DFT results

| formula | space group | case | functional | remark | result |
|---|---|---|---|---|---|
| one H atom on free-standing graphene with a 21.8° tilt boundary of pentagons and heptagons | - | - | RPBE-D3(0) on r2SCAN+rVV10 geometries | barely checked against measurements | binding energy (at its deepest site, against the free atom, positive if bound) 1.76 eV; energy relative to ½ H2 (at its deepest site) 0.53 eV; energy relative to an adatom on the pristine sheet (at its deepest site) -0.93 eV |
| polar orthorhombic (Pca21) ZrO2 with Y on 3.12% of the cation sites, Gd on 3.12% of the cation sites and compensating vacancies on 1.56% of the O sites | - | stress-free, one quasi-random Zr30YGdO63 cell | DFT (LDA) | not checked against measurements | Hill bulk modulus 218 GPa; Hill shear modulus 100 GPa |
| orthorhombic Hf0.5Zr0.5O2 slab between the (111) surfaces of two TiN electrodes, with a further 5.6 O atoms per square nanometre | - | Ti atom (bonded to 3 N at 2.00 to 2.18 Å, 3 O at 2.17 to 2.66 Å and 1 F at 2.41 Å; bonded to the added F; in the electrode's outer plane that the polarization points towards) at interstitial F (1.6 Å into the electrode from the electrode's outer plane that the polarization points towards) in a stack | PBEsol ΔSCF on r2SCAN geometries | atoms' shifts narrowly missed their lab check; one small model of the interface; the oxide has a head-to-head domain wall; includes a wider rearrangement of the stack; atoms move off their sites; the defect has rebonded away from its first site | core-level Ti 2p binding-energy shift (relative to the same atom without the defect) 0.17 eV; initial-state part of the Ti 2p shift (relative to the same atom without the defect) 0.16 eV; final-state (screening) part of the Ti 2p shift (relative to the same atom without the defect) 0.01 eV |
| reaction IrCp(CO)2* → Ir(cyclo[CCHCHCHCH])(CO)2* + H* on Ir(111) precovered with 5.0 O per nm² | - | 1.61 nm² cell | optB88-vdW//rev-vdW-DF2 | the same calculation in rev-vdW-DF2 missed its lab check on clean surfaces' barriers; an adsorbate's ring lies on the surface, and has nearly left its metal | activation barrier from the adsorbed reactant 0.68 eV |
| hydroxylated anatase TiO2(001), with 4.7 terminal OH per nm² | - | O atom (bonded to H and O; donating an H bond to O) of intact adsorbed H2O2, coverage 0.78 per nm² | r2SCAN on r2SCAN+rVV10 geometries | the real surface's full reconstruction is left out; less sure, as electrons probably drifted into a level that the hole pulls down | Bader charge of O (with the core hole, counting its charge) -0.56 e; adsorbate's gain of Bader electrons with the core hole (which overstates the charge transfer) 0.32 |
| BaTiO3 (perovskite, 8 f.u.) with Er-for-Ti substitution (×2) and O vacancy (×1) | - | lowest arrangement found, stress-free, space group P1, pseudocubic axes a ≤ b ≤ c | r2SCAN+rVV10 | not checked against measurements; includes local shifts around the defects | mean polar displacement of Ti along a 0.117 Å; mean polar displacement of Ti along b 0.117 Å; mean polar displacement of Ti along c 0.054 Å; ionic polarization from formal charges 17.1 μC/cm² |
| TiSi | Pnma, no. 62 | Ta diffusing by the vacancy mechanism, on Ti's site, paired with a vacancy of Ti, axes b < c < a | RPBE on r2SCAN geometries | not checked against measurements; activation energies built on it missed their lab check | migration barrier (along [010]) 3.79 eV; upper bound on the migration barrier (in all three dimensions) 4.19 eV; top of the highest hop in which the guest moves (above the lowest guest-vacancy pair) 3.79 eV |
| an intermediate of the gas-phase protolysis Mo(CH2CHCH2)4 + HCl → Mo(CH2CHCH2)3Cl + CH3CHCH2 | - | singlet, whose only reacting bonds are the old Mo-C and the new H-C | PW6B95-D3(BJ)//ωB97X-D3(BJ) | not checked against measurements | enthalpy at 298 K relative to the separated reactants 56.6 kJ/mol |
| amorphous Al2O3 surface model (OH coverage = 7.2 nm⁻²) | - | band of the symmetric Al-O stretch of OH bonded to two Al (one mode per cell), 1.1 nm² cell | r2SCAN+rVV10 | not checked against measurements; one small patch, and a learned potential made the glass; less sure, as it couples to atoms that were held | infrared intensity (per cell, field normal to the surface) 11 km/mol |
| wurtzite Al0.75Y0.25N(0001) thin-film capacitor with its top and bottom W(110) electrodes shorted together | - | 8 cation planes thick, ordered alloy with zigzag chains of the rarer cation, bcc W strained to fit the film, single domain | LDA on r2SCAN+rVV10 geometries | the same calculation in r2SCAN+rVV10 missed its lab check; the electrode is strained by up to 5.4%; an interface reacted; includes any change in the interface's bonding | change in the electron barrier on polarization switching (pointing away from the electrode minus toward it) -0.77 eV |
| SiCl2CH3* on TiSi2(131) (C54 phase, Si/Ti termination, cell with a < b < c) | - | - | RPBE//rev-vdW-DF2 | the same calculation in rev-vdW-DF2 missed its lab check; some starts fell apart, so it may be short-lived | formation energy (against CH4(g), SiH4(g), HCl(g) and H2(g)) -2.09 eV |
| Ga-doped, O-deficient tetragonal Hf0.25Zr0.75O2 (P42/nmc) with Ga on 12.5% of cation sites and compensating vacancies on 3.12% of O sites | - | stress-free, one quasi-random Zr21Hf7Ga4O62 cell | DFT-r2SCAN | the same calculation in r2SCAN+rVV10 missed its lab check; the polar phase is strongly distorted; the tetragonal cell is distorted, and is tetragonal only on average | energy relative to the polar Pca21 phase -31.4 meV per formula unit |